Simulation summary

Compound & Space group & System & Functional & Remark & Result \\
\hline
TaP & I41md & free-standing 0.65 nm diameter [110] nanowire, 10 atoms per repeat, as Ta5P5, 300 K, current along the wire, by projection on atomic spheres & r2SCAN & partly reconstructed from the ideal cut & relative contribution of under-coordinated atoms to the ballistic conductance 86.0 % \\
AlAs & F$\bar{4}$3m & glide on (111) with slip vector 1/2[1$\bar{1}$0], shuffle-type slip plane & LDA on r²SCAN geometries & not checked against measurements & γ$_{usf}$, relaxed parallel as well as perpendicular to the slip plane 946 mJ/m² \\
gas-phase ion-pair formation e⁻ + EtCOOH → C2H5⁺ + HOCO⁻ + e⁻ & - & parent molecule: propionic acid & B2GP-PLYP-D3(BJ)//ωB97X-D3(BJ) & not checked against measurements & thermodynamic threshold energy at 0 K 10.61 eV \\
gaseous WHCl & - & name: chlorohydridotungsten & binary-encounter-Bethe (BEB) theory on Hartree-Fock orbitals with an ωB97M-V threshold & not checked against measurements; Hartree-Fock's electronic state may differ from DFT's & electron-impact ionisation rate coefficient for Maxwellian electrons at kT = 2 eV 4.9e-16 m³/s; electron-impact ionisation rate coefficient for Maxwellian electrons at kT = 3 eV 3.3e-15 m³/s; electron-impact ionisation rate coefficient for Maxwellian electrons at kT = 5 eV 1.8e-14 m³/s; electron-impact ionisation rate coefficient for Maxwellian electrons at kT = 10 eV 8e-14 m³/s \\
Mo adatom formation via Mo((CH$_3$)$_3$CN)* → Mo* + (CH$_3$)$_3$CN* on the Si-terminated (110) face of Mo$_5$Si$_3$ & - & - & harmonic transition-state theory on rev-vdW-DF2 & this method missed its lab check on barriers; the saddle has no imaginary mode on a rigid slab & log₁₀ of the forward rate constant k$_f$ (s⁻¹) at 200 °C -2.7; log₁₀ of the forward rate constant k$_f$ (s⁻¹) at 300 °C -0.1; log₁₀ of the forward rate constant k$_f$ (s⁻¹) at 400 °C 1.8; log₁₀(k_−1/s⁻¹), reverse step, per site with θ = 1 for each reacting adsorbate, T = 300 °C 3.7 \\
Si–N bond cleavage by aqueous HF$_2$⁻ in the silicon nitride cluster model Si(NH$_2$)$_2$F-NH$_2$ & - & with 3 extra explicit water molecules and 1 M etchant, via an associative route & ωB97M-V/SMD//B3LYP-D4 & this method missed its lab check; the change with temperature is unreliable; ωB97M-V's Si-N barriers are far below those from measured etch rates & Δ‡G at 80 °C (greatest increase from the reactants or any preceding local minimum) 48.9 kJ mol⁻¹; log10(k$_{Eyring}$/s⁻¹) per bond at 80 °C with 1 mol/L etchant 5.6 \\
NH$_2$- and H-passivated Si(100)-2×1 (one of each per dimer, NH$_2$ lining one side of the row and H the other) & - & surface Si atom (bonded to N and Si, and to F and Cl of the adsorbate; 0.5 Å above the adsorbate-free surface's top heavy atom) beside reacted ClF3 (split into Cl (on Si) and 3 × F (on Si)), coverage 0.85 × 10¹⁴ cm⁻² & r²SCAN on r²SCAN+rVV10 geometries & other products may be lower & Bader charge on Si in the ground state 2.10 e; final-state Bader charge of Si, including the core-hole charge 1.83 e \\
one Ag atom on free-standing single-layer h-BN with an SW (55-77) defect & - & at the saddle point for penetration through the sheet & r²SCAN+rVV10 & the atom heals the defect & deformation energy, E$_{def}$, of the 2D sheet 4.42 eV \\
*TaCl$_3$ → *TaCl$_2$ + *Cl on Al$_3$Ta(110) (Al-terminated) & - & - & harmonic transition-state theory on r²SCAN+rVV10//rev-vdW-DF2 & the same calculation in rev-vdW-DF2 missed its lab check on barriers & log₁₀ of the forward rate constant k$_f$ (s⁻¹) at 200 °C 8.5; log₁₀ of the forward rate constant k$_f$ (s⁻¹) at 300 °C 9.2; log₁₀ of the forward rate constant k$_f$ (s⁻¹) at 400 °C 9.8; log₁₀(k_−1/s⁻¹), reverse step, per site with θ = 1 for each reacting adsorbate, T = 300 °C 9.4; log10 of the reactive sticking coefficient at 300 °C 0.0 \\
La,Sc-codoped polar orthorhombic (Pca2_1) Hf$_{0.5}$Zr$_{0.5}$O$_2$ with La on 3.12% and Sc on 3.12% of the cation sites and compensating vacancies on 1.56% of the O sites & - & σ = 0, Hf$_{15}$Zr$_{15}$LaScO$_{63}$ SQS (one configuration), homogeneous P reversal through Pbcm, O anions traversing the metal planes & r²SCAN+rVV10 & not checked against measurements & activation barrier for ferroelectric switching 142.5 meV per formula unit; E$_{reversed}$ − E$_{initial}$ (dopants fixed in place) -1.4 meV per formula unit; spontaneous polarisation along c, taken as half the switched charge 66.0 μC cm⁻² \\
bimolecular gas-phase addition step H$_2$O + MoOCl$_4$ → Mo(OH)$_2$Cl$_4$ & - & - & r²SCAN-D4//ωB97X-D3(BJ) & not checked against measurements & ΔH of reaction at 298 K 32.3 kJ mol⁻¹ \\
bare TiN(100) & - & ordered monolayer of the carboxylic acid C5H10O2 (R-COOH → RCOO* + ½ H2, R = butyl) & rev-vdW-DF2 & not checked against measurements; a small difference, which magnifies errors & reaction energy per additional molecule as coverage goes from 3.20 to 3.74 nm⁻² (negative if favourable) -2.4 eV; reaction energy per additional molecule as coverage goes from 3.74 to 4.48 nm⁻² (negative if favourable) -2.7 eV \\
the gas-phase dissociative ionization e⁻ + Ir(NH3) → Ir⁺ + NH3 + 2 e⁻ & - & - & B2GP-PLYP-D3(BJ)//ωB97X-D3(BJ) & not checked against measurements; spin-contaminated; a ground state's spin is unsure & thermodynamic threshold energy at 0 K 9.80 eV \\
Y/F co-substituted tetragonal Hf$_{0.5}$Zr$_{0.5}$O$_2$ of space group P42/nmc, with Y on 6.25% of cation sites and F on 3.12% of anion sites & - & zero stress, one Hf$_{15}$Zr$_{15}$Y$_2$O$_{62}$F$_2$ special quasirandom structure (SQS) & r²SCAN+rVV10 & not checked against measurements & average ion-clamped dielectric constant ε$_∞$ 4.81 \\
amorphous In-Ga-Zn oxide (In:Ga:Zn = 1:1:2) & - & Zn atom (bonded to 4 O; 1.97 Å from the defect) at an O vacancy (charge +2; the missing O was bonded to 2 In and 2 Zn; nearest metals Zn at 2.0 Å, In at 2.4 Å, In at 2.4 Å, Zn at 3.0 Å and Ga at 3.4 Å) & LAK on r²SCAN geometries & such values missed their lab check; a learned potential made the glass; includes a lasting rearrangement of the glass & ⁶⁷Zn NQCC (C_Q) 17.2 MHz \\
the aqueous cleavage of the Si-N bond of Si(NH2)3-NH2 (a cluster model of silicon nitride) by HF with H3O⁺ & - & 3 further explicit waters, etchant at 1 mol/L, its parts already together, associative path & ωB97M-V/SMD//B3LYP-D4 & this method missed its lab check & ΔG(separated reactants → reactant complex) at 25 °C -44.7 kJ mol⁻¹; Gibbs free energy change at 25 °C from the separated reactants to transition state 1 (Si-O bond-forming step) -36.5 kJ mol⁻¹; Gibbs free energy of the first intermediate (adduct) relative to the separated reactants at 25 °C -78.4 kJ mol⁻¹; TS2 free energy referenced to the free reactants (H-transfer step, T = 25 °C) -64.6 kJ mol⁻¹; Gibbs free energy of the second intermediate (adduct) relative to the separated reactants at 25 °C -101.3 kJ mol⁻¹; G(TS3, 2 H transfers) − ΣG(isolated reactants) at 25 °C -89.8 kJ mol⁻¹ \\
otherwise clean GaAs(001)-β2(2×4) surface & - & reaction PH3(g) + CH3* → PH2* + CH4(g) (exchange with a surface group; the molecule's H atom bonds to the surface group's C atom, and the rest of the molecule stays on the surface) at a surface Ga atom at the trench's edge, adjacent As-H group, surface supercell of 2.55 nm² & rev-vdW-DF2//r²SCAN+rVV10 & not checked against measurements & ΔE‡ (from the adsorbed state) 1.46 eV; transition-state energy relative to the separated reactants 0.83 eV; reverse reaction barrier relative to the adsorbed product state 1.18 eV \\
non-crystalline Al$_2$O$_3$ with 7.2 surface OH groups per square nanometer & - & MoCl5 adsorbed on a full inhibitor layer of butylsilane (bound by SiH3(nBu) + H* → SiC4H11* + H2; 2.7 per nm²), in-plane cell area 1.11 nm² & r²SCAN+rVV10 & not checked against measurements; one patch of a glass that a learned potential made; the slab has a lower form & adsorption energy for molecular (undissociated) adsorption, negative if favorable -1.05 eV \\
interstitial oxygen near the interface between amorphous HfO$_2$ and the underlying amorphous InGaZn$_4$O$_7$ & - & amorphous HfO$_2$ layer, 1.2 Å away from interface 1, bonded to 2 oxygen when the charge is +2, and to 2 hafnium and 1 zinc when it is -2 & HSE06 & one site in one model; the defect moves or rebonds away from this site; its depth differs with its charge; this method missed its lab check & thermodynamic transition level ε(+2/0) relative to the valence band maximum of amorphous InGaZn$_4$O$_7$ 1.02 eV; trap depth below the conduction band of amorphous InGaZn$_4$O$_7$, +2/0 transition 1.46 eV; thermodynamic transition level ε(+2/0) relative to the valence band maximum of amorphous HfO$_2$ 0.76 eV; trap depth below the conduction band of amorphous HfO$_2$, +2/0 transition 4.80 eV \\
amorphous In-Ga-Zn oxide (In:Ga:Zn = 5:1:3) & - & O atom (bonded to 3 In and 1 Zn; 3.40 Å from the defect) at interstitial H (charge -1; as H on metal; nearest metals In at 1.9 Å, In at 1.9 Å, In at 2.5 Å, In at 2.8 Å and Zn at 3.3 Å) & LAK on r²SCAN geometries & such values missed their lab check; a learned potential made the glass; usually not the lowest form at this charge & electric quadrupole coupling constant C_Q of the O-17 nucleus -3.31 MHz \\
SF4 adsorbed on amorphous SiO2 with 4.1 OH per nm² & - & coverage 0.69 per nm², intact & HSE06-D3//r²SCAN+rVV10 & the same calculation in r2SCAN+rVV10 missed its lab check; one small patch, and a learned potential made the glass; the surface is metastable, as it has a lower form & ΔE$_{ads}$ (negative means binding) -0.58 eV \\
perovskite SrTiO3 with 3 Ba for Sr in 8 formula units & - & one quasi-random cell, stress-free, space group Cm & r²SCAN+rVV10 & not checked against measurements & effective CN of Sr atoms 11.8; largest Sr displacement magnitude u$_{max}$ from ideal positions 0.09 angstrom; average bond length d$_{av}$ of Ti 1.953 angstrom; shortest nearest-neighbour bond length at Ti sites 1.873 angstrom; effective CN of Ti atoms 5.7; largest Ti displacement magnitude u$_{max}$ from ideal positions 0.14 angstrom \\
the reaction Co(tmeda)(C2H5)Cl* → Co(tmeda)Cl* + C2H5* on Al/Co-terminated CoAl(110) & - & tmeda: tetramethylethylenediamine & rev-vdW-DF2 & this method missed its lab check; the program warned about an electronic state; a lower path, on which other bonds change too, may exist; no saddle, as the path falls straight to the products & barrier along the proposed path, relative to the adsorbed reactant 0.38 eV \\
antiparallel bilayer of HfSe2 on ZrSe2 midway between AbC AcB and AbC BaC stacking & - & stacking listed bottom to top, anions in uppercase, layers strained to a common in-plane lattice constant & optB86b-vdW & not checked against measurements; sensitive to the choice of valence shells & E − E(AbC AcB) 14.37 meV per unit cell; vertical distance between the nearest atomic planes of adjacent layers 3.181 angstrom \\
CaNiGa$_2$ & Cmcm & r²SCAN geometry, a < c < b setting & LAK + Boltzmann transport with a constant mean free path & the same calculation in r2SCAN missed its lab check & ordinary Hall coefficient for B ∥ a and ω$_{cτ}$ ≪ 1 at 295 K (R$_H$ < 0 for electrons) -0.290 ×10⁻¹⁰ m³/C; 295 K ordinary Hall coeff. (low field, B along b, − for electrons, + for holes) 2.78 ×10⁻¹⁰ m³/C; weak-field ordinary Hall constant at 295 K for a c-axis field (positive if hole-like) -1.23 ×10⁻¹⁰ m³/C; low-field ordinary Hall constant at 295 K, averaged over field directions (positive if hole-like) 0.420 ×10⁻¹⁰ m³/C \\
one absorbed water molecule (undissociated or split into a hydroxyl pair) in an amorphous oxide with cation ratio In:Ga:Zn = 1:4:1 & - & at a site beside a void where it rests at charge 0 as a whole molecule, with O bonded to In at 2.31 Å & HSE06 (relaxed in HSE06) & a learned potential made the glass; not checked against measurements, and a related check on crystals missed; one site in one model & ΔE(molecule → 2 OH) 0.07 eV \\
W(110) with 5.3 Cl per nm² on its terrace & - & etch step *WCl4 + *Cl → WCl5(g) (the W is an adatom, and takes Cl from the terrace), 1.13 nm² cell & r²SCAN+rVV10 & not checked against measurements; a higher saddle may lie on the way & activation energy 0.59 eV; activation energy of the reverse reaction, measured from the adsorbed products 0.14 eV \\
reaction Co(Me-amd)* → Co(CH3NC(CH3)NCH2)* + H* on Co/Si-terminated CoSi(100) & - & Me-amd: N,N'-dimethylacetamidinate & optB88-vdW//rev-vdW-DF2 & the same calculation in rev-vdW-DF2 missed its lab check; the barrier may be too low, as DFT didn't follow the whole path; the top lies below the separated reactants or products & activation energy from the adsorbed reactant 0.26 eV \\
reaction of adsorbed Al(CH$_3$)$_2$ with adsorbed MoO$_2$Br$_2$ to form adsorbed Al(CH$_3$)$_2$Br and MoO$_2$Br on Mo(111) & - & - & harmonic transition-state theory on RPBE//rev-vdW-DF2 & the barrier may be too low, as DFT didn't follow the whole path & log10(k$_f$/s⁻¹) at 200 °C, per site at unit coverages 5.7; log10(k$_f$/s⁻¹) at 300 °C, per site at unit coverages 6.9; log10(k$_f$/s⁻¹) at 400 °C, per site at unit coverages 7.7; log₁₀(k_−1/s⁻¹), reverse step, per site with θ = 1 for each reacting adsorbate, T = 300 °C 2.8 \\
non-crystalline HfO$_2$ carrying 6.7 OH per nm² of surface & - & O atom (bonded to C and Si; O-C 1.42 Å, O-Si 1.64 Å) of intact adsorbed Si(OEt)4, coverage 0.84 × 10¹⁴ cm⁻² & PBEsol ΔSCF on r²SCAN+rVV10 geometries & its lab check passed, but had no case like this; one small patch, and a learned potential made the glass; a bond of the surface opens & binding energy E$_b$ of the oxygen 1s level with respect to the vacuum level of the surface without adsorbates (calibrated to one measured line) 536.83 eV; O 1s binding energy shift relative to the substrate peak 2.32 eV \\
Si$_{0.5}$Ge$_{0.5}$(100)-(2×1) surface, each dimer atom capped by one H & - & etch step H(g) → H (on its neighbour Ge), with the surface's Ge-Ge parted (the first reaction of H• near the Ge-Ge back bond of (*Ge)2(*SiH)GeH), 1.22 nm² slab cell & HSE06-D3(BJ)//r²SCAN+rVV10 with a ωB97M-V cluster correction & not checked against measurements; one random arrangement of the alloy & ΔE$_{rxn}$ (separated reactants → product) -1.00 eV \\
S/Ru(0001) (single adatom) & - & - & RPBE & not checked against measurements & E$_b$ of the adatom relative to the free atom (negative = bound) -5.306 eV \\